First-principles data

When rhombohedral ordered Ge$_{2.5}$Si$_{0.5}$N$_4$ (R$\bar{3}$m) is calculated with LDA, the computed band gap is 2.0 eV.
We ran HSE06@PBE on rhombohedral ordered Al$_{0.75}$Ga$_{0.25}$Sb$_{0.25}$As$_{0.75}$ (R3m) and found that its computed band gap is 1.2 eV.